formula & symmetry & functional & result \\
\hline
CrCoAs & Pnma & r2SCAN meta-GGA & Cr 3d PDOS at E$_F$ (states/eV/Cr atom) 0.49; Co 3d PDOS at E$_F$ (states/eV/Co atom) 0.33; As 4s PDOS at E$_F$ (states/eV/As atom) 0.028; As 4p PDOS at E$_F$ (states/eV/As atom) 0.17 \\
CrMo$_2$V & Fm-3m & r2SCAN meta-GGA & V 3d PDOS at E$_F$ (states/eV/V atom) 0.48; Mo 4d PDOS at E$_F$ (states/eV/Mo atom) 0.34; Cr 3d PDOS at E$_F$ (states/eV/Cr atom) 0.68 \\
IrRu$_5$Sc$_6$ & Immm & r2SCAN meta-GGA & Sc 3d PDOS at E$_F$ (states/eV/Sc atom) 0.41; Ru 4d PDOS at E$_F$ (states/eV/Ru atom) 0.59; Ir 5d PDOS at E$_F$ (states/eV/Ir atom) 0.28 \\
HfI3 & P63/mcm & r2SCAN+rVV10 & Hf 5d PDOS at E$_F$ (states/eV/Hf atom) 0.96; I 5p PDOS at E$_F$ (states/eV/I atom) 0.094 \\
LaZn2Ga2 & I4/mmm & r2SCAN meta-GGA & La 5d PDOS at E$_F$ (states/eV/La atom) 0.61; La 4f PDOS at E$_F$ (states/eV/La atom) 0.091; Zn 3d PDOS at E$_F$ (states/eV/Zn atom) 0.013; Ga 4s PDOS at E$_F$ (states/eV/Ga atom) 0.052; Ga 4p PDOS at E$_F$ (states/eV/Ga atom) 0.26 \\
CaPdSiZn$_2$ & Imm2 & r2SCAN meta-GGA & Ca 3d PDOS at E$_F$ (states/eV/Ca atom) 0.56; Pd 4d PDOS at E$_F$ (states/eV/Pd atom) 0.27; Zn 3d PDOS at E$_F$ (states/eV/Zn atom) 0.014; Si 3p PDOS at E$_F$ (states/eV/Si atom) 0.60 \\
ordered Ba$_{0.5}$Ca$_{0.5}$CuSi & P-3m1 & r2SCAN meta-GGA & Ba 5d PDOS at E$_F$ (states/eV/Ba atom) 0.44; Ca 3d PDOS at E$_F$ (states/eV/Ca atom) 0.41; Cu 3d PDOS at E$_F$ (states/eV/Cu atom) 0.24; Si 3p PDOS at E$_F$ (states/eV/Si atom) 1.22 \\
O$_6$Pa$_2$Th & P-3m1 & r2SCAN meta-GGA & Th 6d PDOS at E$_F$ (states/eV/Th atom) 0.030; Th 5f PDOS at E$_F$ (states/eV/Th atom) 0.037; Pa 6d PDOS at E$_F$ (states/eV/Pa atom) 0.030; Pa 5f PDOS at E$_F$ (states/eV/Pa atom) 1.08; O 2p PDOS at E$_F$ (states/eV/O atom) 0.012 \\
Au$_3$Eu$_7$ & P6$_3$mc & r2SCAN meta-GGA & Eu 5d PDOS at E$_F$ (states/eV/Eu atom) 0.99; Eu 4f PDOS at E$_F$ (states/eV/Eu atom) 0.30; Au 5d PDOS at E$_F$ (states/eV/Au atom) 0.062 \\
Ag$_4$InSr & F-43m & r2SCAN meta-GGA & Sr 4d PDOS at E$_F$ (states/eV/Sr atom) 0.41; Ag 4d PDOS at E$_F$ (states/eV/Ag atom) 0.043; In 5s PDOS at E$_F$ (states/eV/In atom) 0.062; In 5p PDOS at E$_F$ (states/eV/In atom) 1.03 \\
RhTa$_2$Ti & P4mm & r2SCAN meta-GGA & Ti 3d PDOS at E$_F$ (states/eV/Ti atom) 0.53; Ta 5d PDOS at E$_F$ (states/eV/Ta atom) 0.52; Rh 4d PDOS at E$_F$ (states/eV/Rh atom) 0.36 \\
Pt9Ga2Sn & P4/mmm & r2SCAN meta-GGA & Pt 5d PDOS at E$_F$ (states/eV/Pt atom) 0.67; Ga 4s PDOS at E$_F$ (states/eV/Ga atom) 0.005; Ga 4p PDOS at E$_F$ (states/eV/Ga atom) 0.010; Sn 5s PDOS at E$_F$ (states/eV/Sn atom) 0.002; Sn 5p PDOS at E$_F$ (states/eV/Sn atom) 0.014 \\
Ni14GaSn & P4/mmm & r2SCAN meta-GGA & Ni 3d PDOS at E$_F$ (states/eV/Ni atom) 1.12; Ga 4s PDOS at E$_F$ (states/eV/Ga atom) 0.065; Ga 4p PDOS at E$_F$ (states/eV/Ga atom) 0.18; Sn 5s PDOS at E$_F$ (states/eV/Sn atom) 0.047; Sn 5p PDOS at E$_F$ (states/eV/Sn atom) 0.22 \\
GeNi$_5$Se$_2$ & I4/mmm & r2SCAN+rVV10 & Ni 3d PDOS at E$_F$ (states/eV/Ni atom) 0.50; Ge 4s PDOS at E$_F$ (states/eV/Ge atom) 0.007; Ge 4p PDOS at E$_F$ (states/eV/Ge atom) 0.14; Se 4p PDOS at E$_F$ (states/eV/Se atom) 0.36 \\
HfRhGa & P-62m & r2SCAN meta-GGA & Hf 5d PDOS at E$_F$ (states/eV/Hf atom) 0.70; Rh 4d PDOS at E$_F$ (states/eV/Rh atom) 0.63; Ga 4s PDOS at E$_F$ (states/eV/Ga atom) 0.025; Ga 4p PDOS at E$_F$ (states/eV/Ga atom) 0.61 \\
La$_3$Mg$_2$Ni$_4$ & C2/m & r2SCAN meta-GGA & La 5d PDOS at E$_F$ (states/eV/La atom) 0.70; La 4f PDOS at E$_F$ (states/eV/La atom) 0.053; Ni 3d PDOS at E$_F$ (states/eV/Ni atom) 0.35 \\
NiPt9Ga2 & P4/mmm & r2SCAN meta-GGA & Ni 3d PDOS at E$_F$ (states/eV/Ni atom) 1.31; Pt 5d PDOS at E$_F$ (states/eV/Pt atom) 0.87; Ga 4s PDOS at E$_F$ (states/eV/Ga atom) 0.11; Ga 4p PDOS at E$_F$ (states/eV/Ga atom) 0.11 \\
WPd6Zn & P4/mmm & r2SCAN meta-GGA & W 5d PDOS at E$_F$ (states/eV/W atom) 1.28; Pd 4d PDOS at E$_F$ (states/eV/Pd atom) 0.15; Zn 3d PDOS at E$_F$ (states/eV/Zn atom) 0.003 \\
CuCm$_2$O$_4$ & I4/mmm & r2SCAN+U & Cu 3d PDOS at E$_F$ (states/eV/Cu atom) 0.24; Cm 6d partial density of states at the Fermi level per eV per Cm atom 0.008; Cm 5f partial density of states at the Fermi level per eV per Cm atom 0.18; O 2p PDOS at E$_F$ (states/eV/O atom) 0.078 \\
CaIn$_2$Pt$_3$ & P6/mmm & r2SCAN meta-GGA & Ca 3d PDOS at E$_F$ (states/eV/Ca atom) 0.15; Pt 5d PDOS at E$_F$ (states/eV/Pt atom) 0.20; In 5s PDOS at E$_F$ (states/eV/In atom) 0.051; In 5p PDOS at E$_F$ (states/eV/In atom) 0.32 \\
Al$_3$Hf$_2$Zn & P6$_3$/mmc & r2SCAN meta-GGA & Hf 5d PDOS at E$_F$ (states/eV/Hf atom) 1.07; Zn 3d PDOS at E$_F$ (states/eV/Zn atom) 0.016; Al 3p PDOS at E$_F$ (states/eV/Al atom) 0.10 \\
IrPtRhTa & Pmmm & r2SCAN meta-GGA & Ta 5d PDOS at E$_F$ (states/eV/Ta atom) 0.20; Rh 4d PDOS at E$_F$ (states/eV/Rh atom) 0.86; Ir 5d PDOS at E$_F$ (states/eV/Ir atom) 0.73; Pt 5d PDOS at E$_F$ (states/eV/Pt atom) 0.55 \\
MgCrPd14 & P4/mmm & r2SCAN meta-GGA & Cr 3d PDOS at E$_F$ (states/eV/Cr atom) 1.79; Pd 4d PDOS at E$_F$ (states/eV/Pd atom) 1.27 \\
Mg$_2$Ni$_3$Sc$_2$ & R-3m & r2SCAN meta-GGA & Sc 3d PDOS at E$_F$ (states/eV/Sc atom) 0.75; Ni 3d PDOS at E$_F$ (states/eV/Ni atom) 0.29 \\